Computed values

According to r2SCAN+rVV10, Ti_2 cluster on the clean TiN(100) surface (lowest flat-lying form) has a shortest Ti-Ti bond length in the cluster of 2.43 Å, a d<sub>min</sub>(N_surf) of 1.92 Å, a cluster charge by Bader (QTAIM) partitioning of 0.75 e, a total Hirshfeld spin moment of the cluster of 2.0 Bohr magnetons and a cluster/support interaction energy with the isolated cluster kept at its adsorbed geometry (positive for attraction) of 5.28 eV.
According to B2GP-PLYP-D3(BJ)//ωB97X-D3(BJ), the gas-phase dissociative electron attachment e⁻ + HfCp2(OH) → HfCp2 + OH⁻ (remark: not checked against measurements; a ground state's spin is unsure) has a thermodynamic energy threshold E<sub>thr</sub> at 0 K of 3.82 eV.
At the r2SCAN ΔSCF on r2SCAN+rVV10 geometries level, an F atom (bonded to C; F-C 1.34 Å; one of 3 alike) of intact adsorbed hexafluoroacetylacetone (enol) on pristine Ru(0001) (coverage 0.99 per nm²) (remark: its lab check passed, but had no case like this) shows a F 1s binding energy (referenced to the Fermi level, calibrated to one measured line) of 687.63 eV.
At the DFT-PBEsol level, a 3-atom Ir cluster on α-cristobalite SiO2(101) with 2.4 OSiMe3 and 2.4 OH per nm² (lowest form found, unreacted with the surface) (remark: the same calculation in r2SCAN+rVV10 missed its lab check; may include a change of the surface itself; an atom lies within the surface; rests on an intact structure that is metastable against reacting with the surface) shows a binding energy per atom relative to isolated adatoms (positive = bound) of 1.79 eV, a ΔE for detaching one adatom to infinite separation on the surface of 3.93 eV, an E/atom above the bulk metal of 3.98 eV and an average binding energy per atom of the supported cluster, free-atom reference (positive = bound) of 4.40 eV.
At the ωB97X-D3(BJ) level, gaseous W(CO)2(NO) (name: dicarbonyl(nitrosyl)tungsten) shows a zero point energy (ZPE) of 0.643 eV, a lowest harmonic vibrational wavenumber of 61 cm-1 and a highest harmonic frequency ω<sub>max</sub> of 2084 cm-1.
At the transition-state theory with Eckart tunneling on PBE0-D3(BJ)//ωB97X-D3(BJ) level, the gas-phase oxidative addition Rh(acac) + NH3 → RhH(acac)(NH2) (acac: acetylacetonate) (remark: the same calculation in ωB97M-V missed its lab check on rates; a ground state's spin is unsure; needs a change of spin, so may be far slower; may be far slower at low pressure) shows a log10 of the high-pressure rate constant k<sub>∞</sub> (cm³ molecule⁻¹ s⁻¹) on the singlet potential energy surface at T = 100 °C of -13.1, a log10 of the high-pressure rate constant k<sub>∞</sub> (cm³ molecule⁻¹ s⁻¹) on the singlet potential energy surface at T = 200 °C of -13.3, a log10 of the high-pressure rate constant k<sub>∞</sub> (cm³ molecule⁻¹ s⁻¹) on the singlet potential energy surface at T = 300 °C of -13.3 and a log10 of the high-pressure rate constant k<sub>∞</sub> (cm³ molecule⁻¹ s⁻¹) on the singlet potential energy surface at T = 400 °C of -13.4.
At the r2SCAN+rVV10 level, an unsupported 6-cation-layer (100) slab cleaved from ferroelectric o-ZrO<sub>2</sub> (Pca21) (polar axis c, with 1 × (3 O replaced by 2 N) on each face per 26 Å² cell) (remark: not checked against measurements) shows a cation Bader charge averaged over cation layer 1 (layer 1 at the face with the higher vacuum level) of 2.46 e, a cation Bader charge averaged over cation layer 2 (layer 1 at the face with the higher vacuum level) of 2.54 e, a cation Bader charge averaged over cation layer 3 (layer 1 at the face with the higher vacuum level) of 2.68 e, a cation Bader charge averaged over cation layer 4 (layer 1 at the face with the higher vacuum level) of 2.68 e, a cation Bader charge averaged over cation layer 5 (layer 1 at the face with the higher vacuum level) of 2.54 e and a cation Bader charge averaged over cation layer 6 (layer 1 at the face with the higher vacuum level) of 2.46 e.
According to PBE0-D3(BJ), the gas-phase reaction BCl2I → BCl2 + I has a length of the B-I bond to the dissociating ligand before dissociation of 2.118 Å, a total WMBO to the leaving ligand of 1.23, a relaxed stretching force constant of the bond being broken of 230 N/m, a Bader charge of the leaving ligand in the reactant of -0.22 e and a vertical electronic dissociation energy (unrelaxed fragments) of 363 kJ mol⁻¹.
According to r2SCAN+rVV10, Hf(NMe2)4 adsorbed on θ-TaN(0001), with a full layer of NH in the places of the next N (coverage 1.12 per nm², intact) (remark: not checked against measurements; an idealized termination) has an adsorption energy E<sub>ads</sub> (negative = exothermic) of -0.97 eV.
At the RPBE//rev-vdW-DF2 level, an adlayer of CHC on Al/Sc-terminated Al3Sc(111) (1.16 nm² cell) (remark: not checked against measurements; lies above a mixture of thinner and denser layers in rev-vdW-DF2) shows an average formation energy per adsorbate at a coverage of 3.4 nm⁻², relative to gas-phase CH<sub>4</sub> and H<sub>2</sub> of 3.89 eV.
According to RPBE//rev-vdW-DF2, the reaction Mo(N(CH3)2)4* → Mo(N(CH3)2)3* + N(CH3)2* on Mo(110) precovered with 3.4 C2H5 per nm² (1.75 nm² cell) has a TS energy vs. gas-phase reactant of 2.11 eV and a coverage-induced shift of the transition-state energy from its clean-surface value, both relative to the gas phase of 2.63 eV.
At the transition-state theory on rev-vdW-DF2//r2SCAN+rVV10 level, the reaction Ge2H6(g) → GeH3* + GeH3* (dissociative adsorption; the two halves go to facing atoms of two dimer rows) at whichever two nearby dimer atoms give the lowest path (bare Si and bare Si) on adsorbate-free Si(001)-(2×1) strained biaxially by +3.0% in the surface plane (2.51 nm² cell) (remark: r2SCAN+rVV10 missed its lab check on barriers; the path was followed in a higher electronic state) shows a lg(r/s⁻¹) per free surface site, gas → TS, 1 Torr, 400 °C of 2.0, a lg(r/s⁻¹) per free surface site, gas → TS, 1 Torr, 600 °C of 2.0, a lg(r/s⁻¹) per free surface site, gas → TS, 1 Torr, 800 °C of 2.0, a lg(r/s⁻¹) per free surface site, gas → TS, 1 Torr, 1000 °C of 2.1, a lg(k/s⁻¹), adsorbed state → TS, at 400 °C of 8.4 and a lg(k/s⁻¹), adsorbed state → TS, at 600 °C of 9.4.
According to LAK, a stack of orthorhombic Hf0.5Zr0.5O2 between W(001) electrodes (remark: one small model of the interface) has a ΔN<sub>Bader</sub>/A of the electrode (positive for electrons gained) of -1.98 per nm².
At the LC-ωPBE-D3(BJ)/SMD//B3LYP-D4 with no outer waters level, the aqueous conversion of [Ce(SO4)(H2O)7]⁺ (dodecahedral, doublet, ligand bound by 1 sulfuryl O) to [Ce(SO4)(H2O)7]⁺ (capped square antiprismatic, doublet, ligand bound by 2 sulfuryl O) (ligand, in any protonation state: sulfate) (remark: not checked against measurements) shows a ΔG⦵ at 25 °C of 5.3 kJ mol⁻¹.
At the transition-state theory on HSE06-D3(BJ)//r2SCAN+rVV10 level, MoO2Cl2 adsorbed on a full inhibitor layer of HCOOH (bound by HCOOH + OH* → CHO2* + H2O; 4.5 per nm²), less one molecule per cell, on amorphous Al<sub>2</sub>O<sub>3</sub> with 7.2 OH per 100 Å² of surface (1.11 nm² cell, gas at 10 Pa) (remark: not checked against measurements; one patch of a glass that a learned potential made; the slab has a lower form; with estimated vibrations) shows a log10 θ<sub>eq</sub> of the intact molecule at 400 °C, neglecting reactions of -7.1.
According to dielectric-dependent range-separated hybrid r2SCAN, Te-site Si in free-standing 2H-MoTe<sub>2</sub> single layer (remark: a charge is only barely stable) has a lowest-energy charge state for a mid-gap Fermi level of 0.00 e, a most positive thermodynamically stable charge of 1 e and a most negative thermodynamically stable charge of -1 e.
According to HSE06 on r2SCAN geometries, an O atom (neighbours Ga at 1.88 Å (which has 4 O), Zn at 1.88 Å (3 O), Zn at 2.02 Å (4 O); 3.17 Å from the defect) at an O vacancy (charge +1; the missing O was bonded to 3 In and 1 Zn; nearest metals In at 2.0 Å, Zn at 2.0 Å, In at 2.4 Å, In at 2.8 Å and Zn at 3.7 Å) in amorphous 1:1:2 indium-gallium-zinc oxide (remark: a learned potential made the glass; this form is never the stable one in HSE06) has an atomic s spin population ρ<sub>s</sub> in the PAW sphere of 0.006 electrons and a p component of the local spin magnetization in the PAW sphere of 0.049 electrons.
At the transition-state theory on RPBE with r2SCAN+rVV10's prefactor level, a tungsten adatom on gold (111) (remark: the same calculation in r2SCAN+rVV10 missed its lab check on barriers; the adatom is metastable, as it's lower once it enters or rearranges the surface; only a scale, as the barrier is under 3 kT) shows a site-to-site jump frequency per path along the easiest direction at 25 °C of 3.8e+11 s⁻¹, a site-to-site jump frequency per path along the easiest direction at 100 °C of 5.3e+11 s⁻¹, a site-to-site jump frequency per path along the easiest direction at 250 °C of 7.5e+11 s⁻¹ and a site-to-site jump frequency per path along the easiest direction at 400 °C of 9.1e+11 s⁻¹.
According to r2SCAN+rVV10, wurtzite ZnO with 8.33% Li and 8.33% B on the cation sublattice (stress-free, one quasi-random Zn40Li4B4O48 cell) (remark: not checked against measurements) has an open-circuit longitudinal sound velocity along the c axis of 6.35 km s⁻¹.
At the rev-vdW-DF2 level, *C<sub>2</sub>H<sub>6</sub> → *C<sub>2</sub>H<sub>5</sub> + *H on Al<sub>3</sub>Ta(110) (Al-terminated) shows a breaking C-H bond distance at the TS of 1.64 Å, an absolute value of the transition-state imaginary frequency, frozen slab of 1138 cm-1, a net adsorbate charge at the transition state from Bader analysis of -0.98 e and a ZPE correction to E<sub>a</sub>,fwd of -0.18 eV.
According to RPBE, H adsorption on bare β-Mo<sub>2</sub>N(001) (coverage 0.69 per nm²) (remark: the surface is metastable, as it has a lower form) has a shortest H(adsorbate)-Mo(surface) bond length of 2.11 Å.
According to r2SCAN+rVV10, the reaction PH* → P* + H* (decomposition of an adsorbed fragment; the group's H moves to a surface Ge atom that is bonded to its site) bridging neighbouring atoms of two dimers in one row (Si and Si) on otherwise bare Si<sub>0.5</sub>Ge<sub>0.5</sub>(001)-2×1 surface, biaxially strained by −2.0% to match the in-plane lattice of Si (2.36 nm² cell) (remark: one random arrangement of the alloy; the reference surface relaxed to a lower form) has an E<sub>ZPE</sub>(TS) − E<sub>ZPE</sub>(initial state) of -0.08 eV and a difference in zero-point energy between products and reactants (products minus reactants) of -0.01 eV.
According to r2SCAN-D4/SMD//B3LYP-D4 with no outer waters and a literature proton hydration energy, the aqueous equilibrium [Ga(C6H4O2)(H2O)4]⁺ ⇌ [Ga(C6H4O2)(OH)(H2O)3] + H⁺ (ligand, in any protonation state: catecholate) (remark: the same calculation in ωB97M-V/SMD missed its lab check; the method's mean absolute error on like measurements is 4.0 log units) has an acidity constant pK_a at 25 °C of 1.5.
At the HSE06 ΔSCF on r2SCAN+rVV10 geometries level, a C atom (bonded to 3 H and C; one of 4 alike) of gaseous bis(diethylamino)silane (SiH2(NEt2)2) (isolated molecule) shows a C 1s core ionization energy (vacuum-level reference, calibrated using one measured peak) of 290.21 eV and a C 1s BE shift from C with 4 bonded H neighbors in CH<sub>4</sub> vapor of -0.63 eV.
At the LAK on r2SCAN geometries level, 3C-SiC (F-43m) with Sb on 6.25% of the C sites (3.0×10²¹ cm⁻³) (periodic array of neutral dopants, at the undoped r2SCAN lattice, no spin-orbit coupling) (remark: not checked against measurements) shows a spectral weight retained by the unfolded band at E<sub>F</sub> of 65 %, a site-projected band weight on Sb (Fermi surface) of 10 % and a percentage contribution of the replaced atom to the undoped band at the Fermi level of 1.4 %.
According to r2SCAN-D4/SMD//B3LYP-D4, Ge–Ge bond cleavage in Ge(SiH<sub>3</sub>)<sub>2</sub>(OH)-GeH<sub>3</sub> (SiGe cluster model) by H2O in aqueous solution (3 further explicit waters, in pure water, associative path) (remark: this method missed its lab check; ωB97M-V's barriers for Ge and SiGe are far above those from measured etch rates) has a Gibbs free energy of activation ΔG‡ at 25 °C for the greatest climb from the reactants or any previously reached minimum of 135.9 kJ mol⁻¹ and a decadic logarithm of the Eyring–Polanyi rate per bond in s⁻¹ at 25 °C in neat water of -11.0.
According to CCSD(T)//ωB97X-D3(BJ), the gas-phase dissociation IrMe → Ir + CH3 (remark: not checked against measurements) has a ΔE<sub>diss</sub>(0 K) of 2.87 eV.
At the B3LYP-D4/C-PCM with no outer waters level, [MoOF<sub>5</sub>]⁻ in aqueous solution (octahedral, singlet) shows an E<sub>ZPE</sub> of 34.9 kJ mol⁻¹ and a ligancy of Mo of 6.
According to optB88-vdW//rev-vdW-DF2, *CH<sub>2</sub>OH → *HCHO + *H over W(110) (remark: not checked against measurements) has a surface reaction energy ΔE, each adsorbate in its own cell of -1.23 eV.
According to PBEsol ΔSCF on r2SCAN+rVV10 geometries, an N atom (in C2H6N; bonded to 2 C, and to Al of the surface) of the adsorbed product of the step Hf(NMe2)4 → Hf(NMe2)3* + NMe2* on bare, unpassivated (10-10) AlN (coverage 1.08 per nm²) (remark: not checked against measurements; the product may have lower forms) has a N 1s binding energy shift relative to N bonded to 2 C and one Hf in gas-phase TDMAH of -0.22 eV.
At the ωB97M-V//ωB97X-D3(BJ) level, the gas-phase dissociation MoCpF⁻ → MoCp⁻ + F (remark: not checked against measurements) shows a dissociation energy D_0 of 6.09 eV.
At the DFT-PBEsol level, Ga<sub>2</sub>S<sub>3</sub> (monolayer, structure type α-In<sub>2</sub>Se<sub>3</sub>) (at -4% biaxial strain, relaxed from a polar start, fourfold metal below and sixfold above) (remark: not checked against measurements) shows a calculated E<sub>g</sub> of 1.5 eV.